First-principles data

Compound & System & Theory & Result \\
\hline
the transition state in the aqueous cleavage of the Si-H bond of SiH(SiH3)2-H (a cluster model of silicon) by HF & 1 further explicit water, etchant at 1 mol/L, direct path with no adduct; at this point: Si-F forms, Si-H breaks and H transfer & ωB97M-V/SMD//B3LYP-D4 & WBI(Si–H_leaving) 0.60; charge of the central Si in Knizia's intrinsic atomic orbital scheme 0.60 e; partial charge on the leaving hydrogen from intrinsic atomic orbital analysis -0.26 e; Si-F WBO (bond being formed) 0.42 \\
first transition state in the aqueous cleavage of the Si-H bond of SiH(SiH3)2-H (a cluster model of silicon) by water & 6 further explicit waters, in pure water, associative path; at this point: Si-O forms and 2 H transfers & ωB97M-V/SMD//B3LYP-D4 & WBI(Si–H_leaving) 0.69; charge of the central Si in Knizia's intrinsic atomic orbital scheme 0.38 e; partial charge on the leaving hydrogen from intrinsic atomic orbital analysis -0.28 e; Si-O WBO (bond being formed) 0.32 \\
the second intermediate in the aqueous cleavage of the Si-H bond of Si(SiH3)2(OH)-H (a cluster model of silicon) by water (helped by H3PO4) & 3 further explicit waters, etchant at 1 mol/L, associative path; at this point: adduct & ωB97M-V/SMD//B3LYP-D4 & WBI(Si–H_leaving) 0.72; charge of the central Si in Knizia's intrinsic atomic orbital scheme 0.80 e; partial charge on the leaving hydrogen from intrinsic atomic orbital analysis -0.30 e \\
the transition state in the aqueous cleavage of the Si-H bond of Si(SiH3)3-H (a cluster model of silicon) by water & 6 further explicit waters, in pure water, direct path with no adduct; at this point: Si-O forms, Si-H breaks and 4 H transfers & ωB97M-V/SMD//B3LYP-D4 & WBI(Si–H_leaving) 0.44; charge of the central Si in Knizia's intrinsic atomic orbital scheme 0.34 e; partial charge on the leaving hydrogen from intrinsic atomic orbital analysis -0.35 e; Si-O WBO (bond being formed) 0.48 \\